Simulation summary

- CsNaF2 (P4/mmm): DFT-PBEsol density 3.722 g/cm³, mean distance to the nearest neighbour 2.769 Å, mean distance from Cs to its 6 nearest neighbours 2.786 Å, mean distance from Na to its 6 nearest neighbours 2.786 Å